First-principles data

the reaction AlH(CH3)2* → AlH(CH3)* + CH3* on Al-terminated γ-TiAl(110) precovered with 4.4 N(CH3)2 per nm² (A = 1.37 nm²) was studied in optB88-vdW//rev-vdW-DF2 (remark: the same calculation in rev-vdW-DF2 missed its lab check on clean surfaces' barriers; the layer rearranges into a higher form than its reference, and a lower one may exist; only an estimate, as no saddle converged; further bonds break past the saddle), where its transition-state energy relative to the separately adsorbed products equals 1.52 eV and its transition-state energy relative to the gas-phase reactant equals -0.15 eV. Te at the Σ5 (210)[001] symmetric tilt grain boundary in fcc Ag (substituting for Ag 0.4 Å from the boundary plane, one solute atom per 0.75 nm²) was studied in DFT (r2SCAN) (remark: this method missed its lab check; may depend strongly on the coverage), where its dopant or impurity segregation energy, bulk Ag substitutional site as zero (negative if trapped) equals -0.45 eV. Within DFT (r2SCAN), the 108 O atoms in amorphous In-Ga oxide (In:Ga = 1:1) (defect-free, quenched sample 6) (remark: not checked against measurements; a learned potential made the glass) is found to have a mean initial-state 1s binding energy of the 4 O atoms bound to 1 In and 3 Ga minus that of all O atoms of -0.12 eV. a bilayer of MoSiGeN4 (N-Ge-N-Mo-N-Si-N from the bottom) on MoSiGeN4 (N-Si-N-Mo-N-Ge-N from the bottom) with its upper layer shifted 1/6 of the cell's long diagonal from AbBcBbA AcCbCcA stacking (sites lettered from the bottom, anions in capitals, AbBcBbA BaAcAaB is at 1/3) was studied in r2SCAN+rVV10 (remark: not checked against measurements), where its E_rel (reference: AbBcBbA BaAcAaB stacking) equals 57.39 meV per unit cell and its interlayer distance between facing atomic planes equals 3.107 angstrom. the gas-phase ligand exchange Hf(N(CH3)2)3Cp + AlCl3 → Hf(N(CH3)2)3Cl + AlCpCl2 was studied in ωB97X-D3(BJ), where its ΔS‡(298 K, 1 bar) relative to separated reactants on the singlet surface equals -235.5 J/(mol K) and its ΔE_ZPE (singlet TS minus separated reactants) equals 12.9 kJ/mol. A C atom (bonded to 3 H and C) of intact adsorbed EtCOOH on clean m-HfO₂(1̄11) (surface concentration Γ = 0.76 nm⁻²) was studied in r2SCAN+rVV10 (remark: at best metastable, as a reacted form is lower; a bond of the surface opens), where its length of the C–H bond equals 1.09 angstrom, its internuclear distance of the carbon-carbon bond equals 1.52 angstrom and its height above the topmost non-hydrogen atom of the adsorbate-free surface equals 2.8 angstrom. Within HSE06 on r2SCAN+rVV10 geometries, a 6-layer MoS₂ film with layer sequence AbA CaC AbA BcB AbA BcB (anion positions in capital letters, lowest atomic plane first) (remark: not checked against measurements) is found to have an avg. ESP at layer 2 atoms minus avg. ESP at layer 1 atoms (bottom-up numbering) of 55.8 mV, an avg. ESP at layer 3 atoms minus avg. ESP at layer 2 atoms (bottom-up numbering) of -50.4 mV, an avg. ESP at layer 4 atoms minus avg. ESP at layer 3 atoms (bottom-up numbering) of -50.7 mV, an avg. ESP at layer 5 atoms minus avg. ESP at layer 4 atoms (bottom-up numbering) of 49.3 mV and an avg. ESP at layer 6 atoms minus avg. ESP at layer 5 atoms (bottom-up numbering) of -55.8 mV. Within DD-PBE0 on HSE06 geometries, Cr on Ti's site in tetragonal SrTiO3 (I4/mcm) (charge +1, spin 1/2, about C1 symmetry, nucleus: O with 1 Cr at 1.78 Å, 1 Ti at 2.13 Å and 3 Sr at 2.70 to 2.80 Å, 1.78 Å from the atom with the most spin, mean of 2 alike) (remark: some of the distortion may be the host's own) is found to have an isotropic ¹⁷O HFCC of -2.46 MHz, an anisotropic ¹⁷O hyperfine coupling constant b (A∥ = a + 2b) of -13.6 MHz, a ¹⁷O quadrupolar coupling constant C_Q of -3.80 MHz and a spin-up minus spin-down electron count in the atom's Voronoi cell of 0.054 electrons. The band of the Si-O stretch of OH bonded to Si (mixed with the bend of OH bonded to Si; motion of the slab's own bonds; the 2nd highest in wavenumber of 3 such; 3 modes per cell) at the reacting site after the step O-H* + SiPh(OMe)3 → O-SiPh(OMe)2* + MeOH on hydroxylated α-cristobalite SiO₂(101) (single silanols, 4.9 OH/nm²) (simulation cell of 1.6 nm²) was studied in r2SCAN+rVV10 (remark: not checked against measurements; the product may have lower forms), where its IR intensity per cell with the field normal to the surface equals 130 km/mol. The band of the bend of SiH bonded to Cl and two Ir (the lower in wavenumber of 2 such; one mode per cell) at the reacting site before the step SiH2Cl* → SiH2* + Cl* (earlier: SiH2Cl2 dissociates at its bond to Cl) on adsorbate-free Ir(111) (simulation cell of 1.0 nm²) was studied in r2SCAN+rVV10 (remark: not checked against measurements; one H had left the Si atom beforehand, which the equation doesn't show), where its IR intensity per cell with the field normal to the surface equals 1.7 km/mol. Within DFT-PBEsol, Pca2₁ HfO₂ with 12.5% Sc on cation sites, compensated by vacancies on 3.12% of O sites (in-plane lattice fixed to the polar phase's (111) plane at -2% biaxial strain, most stable orientation of this phase, one Hf₂₈Sc₄O₆₂ special quasirandom structure) (remark: not checked against measurements) is found to have a shortest pseudocubic lattice parameter of 5.007 angstrom, a median of the three pseudocubic lattice parameters of 5.033 angstrom and a longest cell edge in the pseudocubic setting of 5.154 angstrom. Within DFT (LDA), α-PbO2-type TiO2 with 3 Ta for Ti and 1 Li for Ti in 16 formula units (lowest arrangement found, stress-free) (remark: the same calculation in r2SCAN+rVV10 missed its lab check; the rutile cell can't hold a distortion that may lower it; these methods wrongly put other TiO2 phases below rutile; the α-PbO2-type cell's phonons weren't tested) is found to have a ΔE_tot w.r.t. the rutile-type phase of -20.7 meV per formula unit. the transition state of the gas-phase ligand exchange NbH3Cp2 + Zn(C2H5)2 → NbH2(C2H5)Cp2 + ZnH(C2H5) (via the spin-singlet route) was studied in ωB97X-D3(BJ), where its length of the breaking Nb–H bond equals 1.80 angstrom, its Mayer bond order (MBO) of the Nb–H bond being broken equals 0.65, its length of the breaking Zn–C bond equals 2.05 angstrom, its Mayer bond order (MBO) of the Zn–C bond being broken equals 0.80, its interatomic distance R(Nb-C) of the incipient bond equals 3.09 angstrom and its Mayer bond order of the forming Nb-C bond equals 0.16. The recoil ejection of Si(OH)2 from the surface of Si₀.₅Ge₀.₅(100)-(2×1) with one H on each dimer atom, then O added at 13.1 per nm² (Si(OH)₂ with 2 Si-O bonds to the surface given a translational kick straight out along the normal, its Si starting 1.80 Å under the highest atom, in a 1.22 nm² cell at 0 K) was studied in r2SCAN+rVV10 on r2SCAN geometries (remark: not checked against measurements), where its neutral Si(OH)₂ removal energy at frozen geometry equals 9.96 eV. Within DFT (r2SCAN), Al on As's site in zinc-blende AlAs (F-43m) (charge +4) (remark: such values missed their lab check; one k-point can split like atoms by about 0.3 eV) is found to have an initial-state As 3d core-level binding-energy shift relative to the perfect crystal, averaged over 3 atoms 3.3 Å from the defect center of 1.82 eV and an initial-state As 3d core-level binding-energy shift relative to the perfect crystal, averaged over 5 atoms 4.2 Å from the defect center of 1.23 eV. Within DFT (r2SCAN), an In atom (bonded to 6 O at 2.13 to 2.41 Å) in amorphous In-Zn mixed oxide with a molar In-to-Zn ratio of 2:1 (defect-free, melt-quenched sample 7) (remark: such values missed their lab check, which had only other elements; a learned potential made the glass) is found to have a ¹¹⁵In C_Q of 135 MHz and a η_Q of 0.78. a single tungsten adatom at the B-type step edge, with its triangular microfacet, on osmium (0001) was studied in r2SCAN+rVV10, where its nearest-neighbour distance to Os at the foot of the step equals 2.44 angstrom, its Bader charge at the foot of the step equals 0.65 e and its Hirshfeld spin moment, absolute value, at the step's foot equals 0.00 μ_B. One impact of a neutral 50 eV Ar atom on bare Mo(110) (incident at 55° from the normal, on a line that passes 1.28 Å from Mo at the top and 1.59 Å from Mo at the top, slab at 0 K, at the moment of the greatest force on the projectile) was studied in RPBE on r2SCAN geometries (remark: not checked against measurements; one trajectory, not a mean), where its relative potential energy (reference: substrate at rest, projectile far from the surface) equals 12.98 eV. Within hybrid DFT (HSE06), N on O's site with added H near the interface of amorphous Al2O3 on β-Ga2O3(-201) (1.1 Å into the β-Ga2O3 from interface 1) (remark: one site in one model; the passivant doesn't stay bonded at the defect; includes a wider rearrangement of the stack; not checked against measurements) is found to have a binding energy (positive if bound) relative to a free H atom (Fermi level at the VBM of β-Ga2O3) of 5.93 eV. Within hybrid DFT (HSE06), a complex of an Al-for-Si substitution and a Mg-for-Si substitution in β-Si₃N₄ (charge 0, spin 1/2, about C1 symmetry, nucleus: Si with 4 N at 1.72 to 1.74 Å, 1.73 Å from the atom with the most spin, mean of 2 alike) (remark: the isotropic part lacks core polarization) is found to have a ²⁹Si isotropic hyperfine coupling constant of 27.3 MHz and a silicon-29 dipolar hyperfine coupling constant (A∥ − A_iso)/2 of 0.30 MHz. Within DD-PBE0 + transition-state theory with r2SCAN prefactors, H interstitial in amorphous In-Ga-Zn-O (In:Ga:Zn = 1:1:2) (mean across samples) (remark: a learned potential made the glass; the activation energy is too high, to judge by measurements) is found to have a log10 of the defect diffusion coefficient in cm²/s for charge state +1 at 100 °C of -17.4 and a log10 of the defect diffusion coefficient in cm²/s for charge state +1 at 200 °C of -14.1. A complex of a Be-for-Ga substitution and an As vacancy defect in ZB GaAs (total spin moment of 0 μB in the 0 charge state and 1 μB in the -1 charge state, with a metastable structure in the 0 charge state) was studied in hybrid DFT (HSE06) (remark: one charge is never the lowest (negative U); other motions may carry the capture; one vibration describes it poorly; such barriers missed their lab check, and real ones can be far lower), where its E_b (Marcus), hole capture, q = -1 equals 0.26 eV. Within HISS, a vacant O site with 2 N occupying 2 adjacent O sites, near the amorphous HfO₂/amorphous In₂O₃ interface (6.5 Å deep in a-In₂O₃, measured from interface 1) (remark: one site in one model; the glass itself may hold the carrier; involves a charge at which two N have bonded as N2 or its anion; the defect moves or rebonds away from this site; includes a wider rearrangement of the stack; the same calculation in HSE06 missed its lab check) is found to have a Fermi level above the amorphous In₂O₃ VBM at which charge states +6 and +5 have equal formation energy of 2.89 eV. Within optB88-vdW//rev-vdW-DF2, MoCl₅* → MoCl₄* + Cl* on I-precovered, Si-terminated tetragonal MoSi₂(112) (5.6 I/nm²) (A = 1.24 nm²) (remark: the same calculation in rev-vdW-DF2 missed its lab check on clean surfaces' barriers; the surface itself rearranges; the layer rearranges into a higher form than its reference, and a lower one may exist; the search may have missed a lower arrangement of the layer) is found to have a forward activation barrier from the adsorbed reactant of 0.24 eV and a transition-state energy relative to the separately adsorbed products of 0.11 eV. GaSb (gallium antimonide) (No. 216) (stretched along [100] with all other stress components relaxed to a constant 4 GPa hydrostatic pressure, stress and strain in excess of their hydrostatic values) was studied in RPBE, where its true tensile stress at 1% strain equals 0.57 GPa, its true tensile stress at 2.5% strain equals 1.48 GPa, its true tensile stress at 5% strain equals 3.02 GPa, its true tensile stress at 7.5% strain equals 4.63 GPa, its true tensile stress at 10% strain equals 6.20 GPa and its true tensile stress at 12.5% strain equals 7.66 GPa. Within PBEsol on HSE06 geometries, a complex of a N-for-O substitution and a Ti-for-Zr substitution in monoclinic ZrO₂ (No. 14) (charge +2, spin 1/2, on the O site with 3 Zr at a mean 2.09 Å, about C1 symmetry, nucleus: Zr with 7 O at 2.07 to 2.28 Å, 3.12 Å from the atom with the most spin) (remark: hardly checked against measurements for such a metal; the isotropic part is numerically unsure by about 3 MHz; the isotropic part lacks core polarization) is found to have an a_iso(⁹¹Zr) of -15.6 MHz. Within hybrid DFT (HSE06), a near-interface Si vacancy at nitrided SiO₂ on the polar faces of 4H-SiC (3.8 Å into the 4H-SiC from interface 2, the C face, (000-1), of 4H-SiC against nitrided SiO2, at a site bonded to 4 C) (remark: one site in one model; the defect moves or rebonds away from this site; its rebonding leaves an atom further out short of a bond; this method missed its lab check) is found to have an ε_vert(+2 → +1) − E_VBM of 4H-SiC of 1.58 eV, an energy gained by relaxing the defect in charge state +1 from the geometry of charge state +2 of 0.36 eV, an ε_vert(+1 → +2) − E_VBM of 4H-SiC of 0.85 eV, an energy gained by relaxing the defect in charge state +2 from the geometry of charge state +1 of 0.37 eV and a ΔQ (+2/+1) of 0.7 amu^½ Å. An O atom (bonded to 4 In; 3.57 Å from the defect) at an O vacancy with one H 2.6 Å away (charge -1; as H on metal; the missing O was bonded to 3 In; the metals nearest to the vacant site are In at 1.9 Å, In at 2.2 Å, In at 2.3 Å, In at 2.9 Å and Zn at 3.2 Å) in amorphous In-Ga-Zn oxide (In:Ga:Zn = 10:1:1) was studied in DFT (r2SCAN) (remark: not checked against measurements; a learned potential made the glass; it may ionize in a larger cell; metals trap two of the electrons, and in HSE06 such forms are almost never as stable as charge +1; without the cell's charged background, about 0.2 eV higher per unit of positive charge; with the core hole its sign may differ), where its O 1s XPS binding energy shift (initial-state approximation) referenced to the mean of all O sites in the defect-free film equals 0.24 eV and its ΔE_B(O 1s, initial state) with respect to the same site in the defect-free cell equals -0.03 eV. Within r2SCAN ΔSCF on r2SCAN+rVV10 geometries, a C atom (in C4CrO4; bonded to O and Cr, and to 2 Rh of the surface) of reacted Cr(CO)6 (split into C4CrO4 (on Rh) and 2 × CO (on Rh)) on adsorbate-free Rh(111) (surface concentration Γ = 1.01 nm⁻²) (remark: not checked against measurements; other products may be lower) is found to have a C 1s BE shift (adsorbate-free surface WF added, ref. C bound to O and Cr in Cr(CO)₆ gas) of -3.28 eV, an initial-state part of the C 1s shift (relative to C bonded to O and Cr in gaseous Cr(CO)6, after adding the adsorbate-free surface's work function) of -0.07 eV and a final-state (screening) part of the C 1s shift (relative to C bonded to O and Cr in gaseous Cr(CO)6, after adding the adsorbate-free surface's work function) of -3.21 eV. oxygen vacancy near the Al₂SiO₅/GaN(0001) interface (0.8 Å from interface 1 into the amorphous Al₂SiO₅ layer, Ga-polar GaN(0001) in contact with a-Al₂SiO₅, site with 2 Al, 1 Ga nearest neighbours) was studied in hybrid DFT (HSE06) (remark: one site in one model; this method missed its lab check; includes rebonding), where its Franck–Condon (vertical) charge transition level, +1 → 0, above the GaN valence band edge equals 3.74 eV, its energy gained by relaxing the defect in charge state 0 from the geometry of charge state +1 equals 1.01 eV, its Franck–Condon (vertical) charge transition level, 0 → +1, above the GaN valence band edge equals 1.29 eV, its energy gained by relaxing the defect in charge state +1 from the geometry of charge state 0 equals 1.44 eV and its ΔQ (+1/0) equals 8.8 amu^½ Å. Within DFT-PBEsol, random substitution of copper by ruthenium in intermetallic CuAl₂ (No. 140) (11.9 defects per 100 lattice sites, i.e. 36% of the Cu sublattice) is found to have a crystal density of 4.85 g/cm^3 and a volumetric strain with respect to the ideal crystal with an equal number of sites (error bar of at least 0.5 percentage points) of 3.1 %. Within hybrid DFT (HSE06), Ta_W in free-standing monolayer 2H-WS₂ under 2% biaxial tensile strain is found to have an equilibrium charge state at midgap of -1 e, a most positive thermodynamically stable charge of 0.00 e and a minimum stable defect charge q_min of -1 e.